Computed values

| Formula | Space group | Functional | Crystallographic density Dx [g/cc] | Decomposition energy ΔEd (compound minus competing phases) [meV per atom] | Cohesive energy [eV/atom] |
|---|---|---|---|---|---|
| NaMgSbO₄ | No. 122 | r2SCAN meta-GGA | 4.57 | 74 | 4.44 |